{"formula": "ScNi2 on ZnO(10-10)", "xc": "DFT-r2SCAN", "specific interfacial energy [J m-2]": -1.69}
{"formula": "Ce(001) on Ta2C(01−11) (anti-CdI2 structure)", "xc": "r2SCAN+rVV10", "interface separation energy [J m-2]": 3.12, "work of adhesion W_ad (at most 2γ_metal) [J m-2]": 2.92, "wetting angle θ [deg]": 0, "equilibrium interfacial distance d_0 [Å]": 2.47}
{"formula": "A15 W (111)/hexagonal MoTe2 (0001) interface", "xc": "r2SCAN+rVV10", "remark": "this method failed a lab check: work of separation", "work of separation per unit area [J m-2]": 2.08}
{"formula": "Si0.90625Sn0.09375/Si0.5625Ge0.4375 on Si0.40625Ge0.59375(001)", "xc": "HSE06 + spin-orbit coupling", "electron barrier from Si0.90625Sn0.09375 into Si0.5625Ge0.4375 [eV]": 0.187, "hole barrier from Si0.90625Sn0.09375 into Si0.5625Ge0.4375 [eV]": -0.084, "calculated band gap of Si0.90625Sn0.09375 [eV]": 0.793, "calculated band gap of Si0.5625Ge0.4375 [eV]": 0.896}
{"formula": "Ta2Se/ML GaS contact", "xc": "r2SCAN+rVV10", "unrelaxed separation energy per unit area [J m-2]": 0.290, "monolayer–substrate separation [Å]": 3.318, "work function Φ of the contact [eV]": 3.777, "sheet-induced vacuum level shift [eV]": 0.140}
{"formula": "TaMoN on O-terminated diamond(110)", "xc": "r2SCAN with HSE06 band edges", "remark": "this method failed its lab check", "Schottky barrier to the conduction band [eV]": 3.15, "Schottky barrier to the valence band [eV]": 2.15}
{"formula": "crystalline V3MoN4 gate electrode on a-HfO2, interfacial oxygen 2 nm⁻²", "xc": "r2SCAN with HSE06 band edges", "remark": "a learned potential made the glass; doubtful", "Schottky barrier to the valence band [eV]": 3.335}
{"formula": "trigonal Sb2Te (0001)/cubic InAs (111)A interface", "xc": "r2SCAN+rVV10", "smallest cross-interface atomic separation [Å]": 3.00, "interface dipole [eV]": -0.02}